Q: What does harmonic transition-state theory on optB88-vdW//rev-vdW-DF2 give for RuO₄(a) → RuO₃(a) + O(a) on the Ru(0001) surface with a preadsorbed silicon density of 11.8 atoms/nm² (slab area 1.02 × 10⁻¹⁴ cm² per cell) (remark: the same calculation in rev-vdW-DF2 missed its lab check on clean surfaces' barriers; the layer has a lower arrangement that the search missed; the barrier may be too high, as the path starts above the reactants' lowest state; the saddle has no imaginary mode on a rigid slab; the surface itself rearranges; the layer rearranges into a lower form than its reference; may be too fast, as any rise to the separated fragments isn't counted)?
A: The log10 of the reactive sticking coefficient at 300 °C is 0.0.

Q: What does harmonic transition-state theory on rev-vdW-DF2 give for the reaction N2H4* → 2 NH2* on Rh(111) precovered with 2.0 CH2CHCH2 per nm² (1.01 nm² cell) (remark: this method missed its lab check on clean surfaces' barriers; any barrier to entering the layer is left out)?
A: The log10 of the reactive sticking coefficient at 300 °C, neglecting site blocking by the layer is 0.0.

Q: What does harmonic transition-state theory on RPBE//rev-vdW-DF2 give for Si₂H₆(a) → SiH₃SiH₂(a) + H(a) on the Mo(110) surface with a preadsorbed fluorine density of 10.7 atoms/nm² (slab area 1.12 × 10⁻¹⁴ cm² per cell) (remark: the layer has a lower arrangement that the search missed; any barrier to entering the layer is left out)?
A: The log10 of the reactive sticking coefficient at 300 °C, neglecting site blocking by the layer is -7.6.

Task: estimate the harmonic transition-state theory on r²SCAN+rVV10//rev-vdW-DF2 result for the reaction SiH3OC(CH3)(CHC(CH3)(O))* → acac* + SiH3* on Ir(211) (acac: acetylacetonate) (remark: the same calculation in rev-vdW-DF2 missed its lab check on barriers; the path may rise further; the barrier may be far too high, as the path may not begin at the reactant's lowest pose; it probably has a faster way to split; only an estimate, as no saddle converged; a reactant or product has no intact minimum; further bonds break past the saddle).
Answer: log10 of the reactive sticking coefficient at 300 °C 0.0